LaRuPN [P4/nmm] was studied in r²SCAN, where its interband ε2 (3 eV) equals 8.7 and its interband ε2 (5 eV) equals 8.7.
Within r²SCAN, Ti4CuInN2 [P-6m2] is found to have an interband ε2 (0.5 eV) of 36, an interband ε2 (0.75 eV) of 42, an interband ε2 (1 eV) of 47, an interband ε2 (1.25 eV) of 32, an interband ε2 (1.5 eV) of 24 and an interband ε2 (2 eV) of 19.
Within r²SCAN, ScCu4ZnGa2 intermetallic [R-3m] is found to have an interband ε2 (3 eV) of 15 and an interband ε2 (5 eV) of 6.0.
Within r2SCAN+rVV10, SrPtBi3 [Pmn21] is found to have an interband ε2 (0.5 eV) of 60, an interband ε2 (0.75 eV) of 40, an interband ε2 (1 eV) of 25, an interband ε2 (1.25 eV) of 27, an interband ε2 (1.5 eV) of 22 and an interband ε2 (2 eV) of 17.
Within r²SCAN, chromium manganese arsenide (CrMnAs) [P4/nmm] is found to have an interband ε2 (3 eV) of 12 and an interband ε2 (5 eV) of 9.5.
Fr2Te2Se3 [C2/m] was studied in r2SCAN+rVV10, where its interband ε2 (3 eV) equals 6.1 and its interband ε2 (5 eV) equals 2.3.
CaAu6Al3 intermetallic [P1] was studied in r²SCAN, where its interband ε2 (3 eV) equals 8.6 and its interband ε2 (5 eV) equals 4.7.
Y4Pd2Cu intermetallic [R-3m] was studied in r²SCAN, where its interband ε2 (0.5 eV) equals 102, its interband ε2 (0.75 eV) equals 63, its interband ε2 (1 eV) equals 30, its interband ε2 (1.25 eV) equals 18, its interband ε2 (1.5 eV) equals 12 and its interband ε2 (2 eV) equals 7.7.
calcium copper phosphide (CaCu4P2) [P4_2/mnm] was studied in r²SCAN, where its interband ε2 (3 eV) equals 12 and its interband ε2 (5 eV) equals 7.4.
Pt2RhGa [P4/mmm] was studied in r²SCAN, where its interband ε2 (0.5 eV) equals 29, its interband ε2 (0.75 eV) equals 25, its interband ε2 (1 eV) equals 32, its interband ε2 (1.25 eV) equals 31, its interband ε2 (1.5 eV) equals 33 and its interband ε2 (2 eV) equals 25.
Within r²SCAN, Cu2Au3 intermetallic [C2/m] is found to have an interband ε2 (0.5 eV) of 61, an interband ε2 (0.75 eV) of 27, an interband ε2 (1 eV) of 11, an interband ε2 (1.25 eV) of 5.0, an interband ε2 (1.5 eV) of 2.9 and an interband ε2 (2 eV) of 7.5.
Within r²SCAN, ytterbium aluminum boride (YbAlB4) [Cmmm] is found to have an interband ε2 (0.5 eV) of 50, an interband ε2 (0.75 eV) of 31, an interband ε2 (1 eV) of 41, an interband ε2 (1.25 eV) of 26, an interband ε2 (1.5 eV) of 14 and an interband ε2 (2 eV) of 11.
Y5SbTe4 [I4/mmm] was studied in r2SCAN+rVV10, where its interband ε2 (3 eV) equals 5.2 and its interband ε2 (5 eV) equals 8.6.
Within r2SCAN+rVV10, rhodium selenide (RhSe4) [P2_1/c] is found to have an interband ε2 (3 eV) of 15 and an interband ε2 (5 eV) of 7.1.
BaCa2LaRu intermetallic [P4/mmm] was studied in r²SCAN, where its interband ε2 (0.5 eV) equals 45, its interband ε2 (0.75 eV) equals 34, its interband ε2 (1 eV) equals 30, its interband ε2 (1.25 eV) equals 21, its interband ε2 (1.5 eV) equals 15 and its interband ε2 (2 eV) equals 14.
rhenium technetium oxide (ReTcO6) [Fm-3m] was studied in r²SCAN, where its interband ε2 (0.5 eV) equals 5.0, its interband ε2 (0.75 eV) equals 1.4, its interband ε2 (1 eV) equals 0.52, its interband ε2 (1.25 eV) equals 0.23, its interband ε2 (1.5 eV) equals 0.11 and its interband ε2 (2 eV) equals 0.40.
Within r2SCAN+rVV10, AuAsTe [P-1] is found to have an interband ε2 (0.5 eV) of 19, an interband ε2 (0.75 eV) of 13, an interband ε2 (1 eV) of 17, an interband ε2 (1.25 eV) of 22, an interband ε2 (1.5 eV) of 18 and an interband ε2 (2 eV) of 12.
lanthanum nickel germanide (La3Ni3Ge2) [Cmcm] was studied in r²SCAN, where its interband ε2 (3 eV) equals 12 and its interband ε2 (5 eV) equals 7.7.
Mg5RhIr2 intermetallic [Pbam] was studied in r²SCAN, where its interband ε2 (0.5 eV) equals 76, its interband ε2 (0.75 eV) equals 71, its interband ε2 (1 eV) equals 48, its interband ε2 (1.25 eV) equals 39, its interband ε2 (1.5 eV) equals 27 and its interband ε2 (2 eV) equals 19.
Within r²SCAN, NiSi3 [P21/m] is found to have an interband ε2 (0.5 eV) of 59, an interband ε2 (0.75 eV) of 44, an interband ε2 (1 eV) of 39, an interband ε2 (1.25 eV) of 31, an interband ε2 (1.5 eV) of 24 and an interband ε2 (2 eV) of 23.
Within r2SCAN+rVV10, La2AgBi4 [P-4m2] is found to have an interband ε2 (0.5 eV) of 52, an interband ε2 (0.75 eV) of 32, an interband ε2 (1 eV) of 21, an interband ε2 (1.25 eV) of 14, an interband ε2 (1.5 eV) of 10 and an interband ε2 (2 eV) of 11.
SrCu2In3 intermetallic [Cmcm] was studied in r²SCAN, where its interband ε2 (0.5 eV) equals 46, its interband ε2 (0.75 eV) equals 28, its interband ε2 (1 eV) equals 40, its interband ε2 (1.25 eV) equals 41, its interband ε2 (1.5 eV) equals 36 and its interband ε2 (2 eV) equals 29.
Bi10Te3 [R-3m] was studied in r2SCAN+rVV10, where its interband ε2 (0.5 eV) equals 53, its interband ε2 (0.75 eV) equals 40, its interband ε2 (1 eV) equals 38, its interband ε2 (1.25 eV) equals 41, its interband ε2 (1.5 eV) equals 46 and its interband ε2 (2 eV) equals 51.
lanthanum cobalt nickel carbide (La2CoNiC) [P4/mmm] was studied in r²SCAN, where its interband ε2 (3 eV) equals 9.9 and its interband ε2 (5 eV) equals 6.2.
Within r²SCAN, Nb6PtCu intermetallic [Pm-3] is found to have an interband ε2 (0.5 eV) of 119, an interband ε2 (0.75 eV) of 95, an interband ε2 (1 eV) of 63, an interband ε2 (1.25 eV) of 58, an interband ε2 (1.5 eV) of 48 and an interband ε2 (2 eV) of 30.
Within r²SCAN, calcium ruthenium rhodium germanide (CaRuRhGe2) [I-4m2] is found to have an interband ε2 (0.5 eV) of 22, an interband ε2 (0.75 eV) of 15, an interband ε2 (1 eV) of 16, an interband ε2 (1.25 eV) of 17, an interband ε2 (1.5 eV) of 18 and an interband ε2 (2 eV) of 17.
palladium silver germanide (Pd2AgGe4) [R-3m] was studied in r²SCAN, where its interband ε2 (0.5 eV) equals 91, its interband ε2 (0.75 eV) equals 45, its interband ε2 (1 eV) equals 43, its interband ε2 (1.25 eV) equals 42, its interband ε2 (1.5 eV) equals 28 and its interband ε2 (2 eV) equals 18.
MgCuAgAu intermetallic [P4/nmm] was studied in r²SCAN, where its interband ε2 (3 eV) equals 6.7 and its interband ε2 (5 eV) equals 4.1.
Within r²SCAN, Ni5CuGa6 intermetallic [Cmmm] is found to have an interband ε2 (0.5 eV) of 34, an interband ε2 (0.75 eV) of 11, an interband ε2 (1 eV) of 5.7, an interband ε2 (1.25 eV) of 4.0, an interband ε2 (1.5 eV) of 4.7 and an interband ε2 (2 eV) of 14.
MoNiGa intermetallic [Imma] was studied in r²SCAN, where its interband ε2 (0.5 eV) equals 76, its interband ε2 (0.75 eV) equals 42, its interband ε2 (1 eV) equals 47, its interband ε2 (1.25 eV) equals 38, its interband ε2 (1.5 eV) equals 37 and its interband ε2 (2 eV) equals 28.
Within r²SCAN, CaZn3Ga2 intermetallic [C2/m] is found to have an interband ε2 (3 eV) of 18 and an interband ε2 (5 eV) of 4.8.
Within r²SCAN, dysprosium rhenium carbide (Dy2ReC2) [Pnma] is found to have an interband ε2 (3 eV) of 11 and an interband ε2 (5 eV) of 6.8.